Computed values

Calculations on yttrium incorporated on the antimony sublattice in BiSbTe3 (space group P2/m, No. 10) (alloy with an ordered atomic arrangement) with HSE06 (remark: this method missed its lab check) yield an only stable charge state q of 0.00 e.
Calculations on the etch step (*O)2SiF2 + HF(g) + H2O(g) → (*O)SiF3 + *OH + H2O(g) (HF breaking the Si-O back bond, with H2O as the proton's relay; once the site has reacted with 1 HF) on (101) α-cristobalite SiO2 bearing 4.9 NH2 groups per nm² (computational cell spanning 1.63 nm² in the surface plane) with HSE06-D3(BJ)//r2SCAN+rVV10 with a CCSD(T) cluster correction (remark: r2SCAN+rVV10 missed its lab check on barriers; the surface is metastable, as it has a lower form) yield a reaction barrier measured from the adsorbed initial state of 1.42 eV, an E(TS) − E(separated reactants) of 0.26 eV and an activation energy of the reverse reaction starting from the adsorbed products of 0.99 eV.
Calculations on the band of the scissor of CH2 bonded to C and Ir (mixed with the antisymmetric deformation of CH3 bonded to Pt; one mode per cell) at the reacting site after the step Pt(MeCp)Me3 → C9H15Pt* + H* (Pt(MeCp)Me3 dissociates at a C-H bond of the ring's methyl) on Ir(111) with 0.25 ML of O in fcc hollows, (2×2) (cell covering 1.0 square nanometres) with rev-vdW-DF2 (remark: such values missed their lab check in r2SCAN+rVV10; the product may have lower forms) yield a harmonic vibrational frequency of 1405 1/cm.
Calculations on gaseous Co(SiClF2)(tmeda)Cl (tmeda: tetramethylethylenediamine) with PW6B95-D3(BJ)//ωB97X-D3(BJ) yield an E(S = 1/2) − E(S = 3/2) of 39.9 kJ/mol.
With rev-vdW-DF2, we obtain for an ordered monolayer of the phosphonic acid C4H11O3P (R-PO(OH)2 → RPO3H* + ½ H2, R = butyl) on clean Nb(110) (1-molecule cell, 4.34 molecules/nm²) a number of gauche torsions along the tails, N_g of 0 per cell, an average number of bonds formed with the substrate of 4 per molecule and a mean bond length between adsorbate O and surface Nb of 2.32 Å.
With r²SCAN, we obtain for gallium incorporated on the molybdenum sublattice in Mo3Si (space group Pm-3n, No. 223) (element-rich limits at μ_i = μ_i(pure element) or where a vacancy formation energy reaches zero, other compounds neglected) (remark: not checked against measurements) a heat of solution of bulk gallium at the Mo-rich limit of 1.80 eV and a heat of solution of bulk gallium at the Si-rich limit of 1.36 eV.
With r2SCAN-D4/SMD//B3LYP-D4, we obtain for the aqueous cleavage of the Si-O bond of SiF3-OTi(OH)3 (a cluster model of a silicate of Ti) by water (3 further explicit waters, in pure water, associative path) (remark: this method missed its lab check; the vibrations don't confirm a saddle; the metal has fewer neighbors than in many solids, so may react far more easily than its film; the metal may hold too few waters; forms with a further bridge, which can be much lower, were left out) a Gibbs free energy barrier at 25 °C (largest rise from the reactants or any preceding minimum) of 45.4 kJ/mol and a log10 of the Eyring rate constant per bond (s⁻¹) in pure water at 25 °C of 4.8.
With r2SCAN ΔSCF on r2SCAN+rVV10 geometries, we obtain for a surface Ti atom (bonded to 5 O, and to O of the adsorbate; 2.6 Å below the adsorbate-free surface's top heavy atom) beside intact adsorbed MeOH on chlorinated rutile TiO2(110), with 2.6 terminal Cl and 2.6 bridging Cl per nm² (adsorbed at a surface density of 0.87 × 10¹⁴ per cm²) (remark: its lab check passed, but had no case like this; its calibration, in a metal, may not carry over; less sure, as electrons probably drifted into a level that the hole pulls down; less sure for a transition metal in a compound) a BE(Ti 2p3/2) relative to E_vac of the surface prior to adsorption (single-line experimental calibration) of 464.46 eV.
With PBEsol on HSE06 geometries, we obtain for tungsten incorporated on the hafnium sublattice adjacent to scandium incorporated on the hafnium sublattice in monoclinic HfO2 (charge 0, spin 1/2, about C1 symmetry, nucleus: W with 7 O at 1.90 to 2.22 Å, part of the defect and with the most spin) (remark: transition-metal guests' couplings missed their lab check; the orbital term is left out, and may be large; the isotropic part lacks core polarization) a b(¹⁸³W) (hyperfine tensor with A∥ = a + 2b) of 33.1 MHz.
With r²SCAN, we obtain for an O atom (bonded to 1 Ga and 2 Zn; 2.08 Å from the defect) at interstitial H (charge +1; as a hydroxyl; nearest metals Ga at 2.4 Å, Zn at 2.6 Å, Ga at 2.6 Å, Zn at 3.1 Å and Ga at 3.1 Å) in amorphous gallium-zinc oxide (5:1 Ga:Zn) (remark: such values missed their lab check; a learned potential made the glass; includes a lasting rearrangement of the glass) a ¹⁷O QCC (C_Q) of 5.04 MHz and an EFG asymmetry parameter η of 0.52.
With r2SCAN on HSE06 geometries, we obtain for the nitrogen self-interstitial adjacent to hafnium incorporated on the aluminum sublattice in wurtzite AlN (charge +1, spin 1/2, about C1 symmetry, nucleus: N with 4 Al at 1.86 to 1.90 Å, 3.68 Å from the atom with the most spin, mean of 2 alike) (remark: in a test radical the isotropic part was over 25% off the all-electron value) a ¹⁴N isotropic hyperfine coupling constant of 7.00 MHz and a nitrogen-14 anisotropic hyperfine parameter (A∥ − a)/2 of 1.84 MHz.
Calculations on Si-site N complexed with H in the vicinity of the Si(001)–Si3N4 interface (Si side of interface 1, d = 2.1 Å) with HSE06 (remark: one site in one model; includes a wider rearrangement of the stack; its depth differs with its charge; not checked against measurements) yield an E_bind of H (isolated-atom reference, positive = stable against loss of the atom), same charge -1 with and without the atom of 2.82 eV.
With transition-state theory on HSE06-D3(BJ)//r2SCAN+rVV10 with a ωB97M-V cluster correction, we obtain for the reaction Si2Cl6(g) + H* → SiCl3* + SiHCl3(g) (exchange with a surface group; the two bonds swap partners) at a surface Ge atom on H-covered Ge(111) (cell cross-section 1.25 nm² parallel to the surface) (remark: not checked against measurements) a log10 of the gas-surface reaction rate in s⁻¹ per free site at a reactant gas pressure of 1 Torr and 300 °C of -14.8, a log10 of the gas-surface reaction rate in s⁻¹ per free site at a reactant gas pressure of 1 Torr and 400 °C of -12.4, a log10 of the gas-surface reaction rate in s⁻¹ per free site at a reactant gas pressure of 1 Torr and 500 °C of -10.7, a log10 k (s⁻¹) for barrier crossing from the adsorbed state, 300 °C of -6.4, a log10 k (s⁻¹) for barrier crossing from the adsorbed state, 400 °C of -3.6 and a log10 k (s⁻¹) for barrier crossing from the adsorbed state, 500 °C of -1.5.
With r2SCAN+rVV10, we obtain for Zn0.67Mg0.33O:S (wurtzite, 8.33% of anion sites substituted) (zero pressure, single Zn32Mg16O44S4 SQS realization, uniform (no nucleation or domain walls) switching through the layered hexagonal structure) (remark: this method missed its lab check; real films switch at far lower fields) an E_c (intrinsic, max. path slope, forward) of 15.4 MV/cm and an intrinsic coercive field for backward switching, from the steepest slope of the energy path of 14.4 MV/cm.
Calculations on an O atom (bonded to 3 Ga; 2.91 Å from the defect) at an O vacancy (charge +2; the missing O was bonded to 3 Ga; nearest metals Ga at 2.1 Å, Ga at 2.4 Å, Ga at 2.5 Å, In at 3.2 Å and Ga at 3.3 Å) in amorphous In-Ga oxide (In:Ga = 1:2) with r²SCAN (remark: such values missed their lab check; a learned potential made the glass) yield a ¹⁷O QCC (C_Q) of 5.18 MHz and an EFG asymmetry parameter η of 0.73.
With DD-r2SCAN, we obtain for zinc at a substitutional site adjacent to antimony at a substitutional site in Si-I (lowest formation energy configuration for each q) a defect relaxation volume for q = 0 of 13.1 Å3, a (dE_f/dε_∥)_min over orientations, (001) biaxial strain, tension positive, q = 0 of -125 meV/%, a biaxial strain coefficient of the defect formation energy ((001) plane, tensile positive), highest value over all orientations, charge state 0 of -91 meV/%, a rate of change of the formation energy with uniaxial-stress tensile strain along [110], q = 0, lowest value over orientations of -81 meV/% and a rate of change of the formation energy with uniaxial-stress tensile strain along [110], q = 0, highest value over orientations of -18 meV/%.
Calculations on an interstitial O defect in the near-interface region of an amorphous Al2O3/bixbyite In2O3(001) stack (interface 2, 2.7 Å into a-Al2O3, bonds to 1 Al + 1 In + 1 O (q = +2) and to 2 Al + 2 In (q = -2)) with HSE06 (remark: one site in one model; the defect moves or rebonds away from this site; its depth differs with its charge) yield a net spin moment of the cell at charge -1 of 1 μB, a d_min of the O atom (bond to Al, q = -1) of 1.818 Å, an IAO partial charge on O (charge state -1) of -0.56 e and a highest Hirshfeld atomic spin density, on O, q = -1 of 0.66 μB.
Calculations on an O atom (bonded to 2 Ga and 1 Zn; 3.84 Å from the defect) at interstitial H (charge -1; as a hydroxyl; nearest metals Ga at 2.3 Å, Zn at 2.4 Å, Zn at 2.6 Å, Zn at 2.7 Å and Zn at 3.0 Å) in amorphous Ga-Zn oxide (Ga:Zn = 1:2) with LAK on r2SCAN geometries (remark: such values missed their lab check; a learned potential made the glass; metals trap two of the electrons, and in HSE06 such forms are almost never as stable as charge +1; includes a lasting rearrangement of the glass) yield a ¹⁷O QCC (C_Q) of 4.37 MHz.
With harmonic transition-state theory on rev-vdW-DF2, we obtain for the reaction SiHCl3* → SiHCl2* + Cl* on Si-terminated NbSi2(10-12) precovered with 7.8 CH3 per nm² (1.53 nm² cell) (remark: this method missed its lab check on clean surfaces' barriers; the surface itself rearranges; the barrier may be too high, as the path starts above the reactants' lowest state; the layer rearranges into a higher form than its reference, and a lower one may exist; may include a further rebuilding of the surface; the barrier may be too low, as DFT didn't follow the whole path) a log10 k_fwd (s⁻¹) at 200 °C of -13.1, a log10 k_fwd (s⁻¹) at 300 °C of -8.6, a log10 k_fwd (s⁻¹) at 400 °C of -5.4 and a 300 °C reverse rate constant per site at unit coverages, log10(k/s⁻¹) of -10.2.
Calculations on a single P atom on a freestanding 1H-WS2 monolayer with one S vacancy in the top surface with transition-state theory on HSE06-D3(BJ) on r2SCAN+rVV10 geometries (remark: not checked against measurements; bonds of the sheet break open; new bonds form within the sheet; a lower path may be missing; the atom probably desorbs more easily than it passes; rough, by a factor of ten or more; no tunnelling) yield a log10 of the hopping rate through the sheet in s⁻¹ from the landing site of a guest approaching from above, 25 °C of -99.9 and a log10 of the hopping rate through the sheet in s⁻¹ from the landing site of a guest approaching from above, 400 °C of -37.1.
Calculations on a Ga atom (bonded to 4 O at 1.79 to 1.87 Å) in In-Ga-Zn oxide (amorphous, 3:1:1 metal atomic ratio) (defect-free, melt-quenched sample 8) with r²SCAN (remark: such values missed their lab check; a learned potential made the glass) yield a nuclear quadrupole coupling constant C_Q of ⁷¹Ga of 12.7 MHz and an EFG asymmetry parameter η of 0.23.
With HSE06, we obtain for Ti on Si's site next to a vacancy of N in β-Si3N4 (space group P63/m) (in its lowest form at each charge) (remark: not checked against measurements) a change in charged-state formation energy at E_F = VBM, q = +1, hydrostatic ΔV/V = -1.5% of 2 meV, a change in charged-state formation energy at E_F = VBM, q = +1, hydrostatic ΔV/V = +1.5% of -23 meV, a ΔE_form (-2% biaxial strain, (001) plane, q = +1, E_F at VBM) of -124 meV, a ΔE_form (+2% biaxial strain, (001) plane, q = +1, E_F at VBM) of -82 meV, a strain-induced shift in formation energy for the lowest-energy defect orientation, uniaxial stress along [100], -1% strain, q = +1, E_F = E_VBM of -68 meV and a strain-induced shift in formation energy for the lowest-energy defect orientation, uniaxial stress along [100], +1% strain, q = +1, E_F = E_VBM of -66 meV.
With LDA on r2SCAN+rVV10 geometries, we obtain for a vacuum-separated ZrO2 (111) slab containing 6 cation planes and constructed from the non-centrosymmetric orthorhombic structure (space group Pca2_1) (polar axis c, with 1 × (OH⁻ added on the positive face and H⁺ added on the negative face), doped with 1 Si for Zr per 46 Å² cell, dopants in the outermost cation layer at the polarization's negative face) (remark: not checked against measurements; includes a lasting rearrangement of the host; sensitive to the arrangement of H) an E_vac offset change vs. undoped film (P+ face minus P− face) of -0.78 eV.
Calculations on nitrogen incorporated on the oxygen sublattice adjacent to magnesium incorporated on the aluminum sublattice in α-Al2O3 (space group R-3c, No. 167) (+1 charge state, S = 1/2, symmetry close to C1) with PBEsol on HSE06 geometries yield a net unpaired spin on all aluminum atoms combined of 0.02 electrons, a net unpaired spin on all magnesium atoms combined of 0.01 electrons, a net unpaired spin on all nitrogen atoms combined of 0.65 electrons and a net unpaired spin on all oxygen atoms combined of 0.32 electrons.